Simulation summary

At the a mean-field microkinetic model on optB88-vdW//rev-vdW-DF2 (worse than guessing on published processes) level, Ir deposition on an Ir(111) substrate by thermal ALD with sequential exposures to Ir(C5H7O2)(CO)₂ and HCHO (doses: 10 Pa for 2 s then 100 Pa for 10 s, with 5 s purges, acac: acetylacetonate) (remark: this model missed its lab check; the model has no sink for the precursor's carbon, so any that stays limits growth; no growth of Ir, with solid C favoured; that may be false, as this functional puts deposition too far uphill) shows a net Ir growth per cycle (100 °C) of 0.00 atoms/nm².